Calculated properties

We ran r²SCAN on lanthanum gallium antimonide (La5Ga2Sb) in I4/mcm, no. 140 and found that its total ms (with SOC) is 0.34 μB per formula unit.

When SrSb2S4 in P2_1/c, no. 14 is calculated with r2SCAN+rVV10, the ΔE_hull is 0.0 meV/atom, the cohesive energy (E_coh) is 3.80 eV atom⁻¹, the crystallographic density Dx is 4.33 g/cc and the E_form (SOC) is -0.959 eV atom⁻¹.

We ran r2SCAN+U on Sr2MnO3Cl in P4/nmm and found that its interband contribution to ε2 at 3 eV is 0.28 and its interband contribution to ε2 at 5 eV is 1.8.

When Au4GaBi intermetallic in C2/m, no. 12 is calculated with r²SCAN, the per-atom electron population of the occupied Bi(6s) states is 1.9, the band center ε_6s − EF of occupied Bi states is -10.92 eV, the per-atom electron population of the occupied Bi(6p) states is 3.1 and the band center ε_6p − EF of occupied Bi states is -3.16 eV.

When Zn3AsI3 in Pm is calculated with r2SCAN+rVV10 shifted to the HSE06 gap, the theoretical offset of the absorption onset above the band gap is 0.15 eV, the direct absorption onset at α = 10 μm⁻¹ is 3.53 eV, the α_dir(589 nm) is 0.00 per μm and the ideal solar cell efficiency η (thickness L = 0.5 μm, direct absorption) is 9.7 %.

We ran r2SCAN+rVV10 on AgBi2Se3Cl in P2_1/m, no. 11 and found that its electron band mass is 0.29 m₀.

We ran r²SCAN on Nb2NiRh intermetallic in I4/mmm, no. 139 and found that its interband contribution to ε2 at 0.5 eV is 74, its interband contribution to ε2 at 0.75 eV is 43, its interband contribution to ε2 at 1 eV is 42, its interband contribution to ε2 at 1.25 eV is 43, its interband contribution to ε2 at 1.5 eV is 48 and its interband contribution to ε2 at 2 eV is 31.

We ran r²SCAN on yttrium iridium boride (YIr6B5) in C2/m, no. 12 and found that its bulk resistivity times mean free path along the axis where the product is largest is 38.9 ×10⁻¹⁶ Ω m².